DFT results

Task: estimate the DFT-PBE result for Sc2CoNbO6 in C2/m.
Answer: total magnetic moment per atom 0.20 μB/atom